[r2SCAN+rVV10] Gd impurity replacing Hf at the 180° DW on (110) in the polar o-phase (Pca2_1) of HfO2, tetragonal distortion reversed and polar layers not offset, charge -1, defect at fractional (0, 0, 0) of the non-polar parent cell, areal density one defect per 73 Å² of wall: shortest bond of Gd (at its best place at the wall) = 2.19 Å, Bader charge of Gd (at its best place at the wall) = 2.20 e, shortest bond of Gd (in its preferred domain) = 2.17 Å, Bader charge of Gd (in its preferred domain) = 2.20 e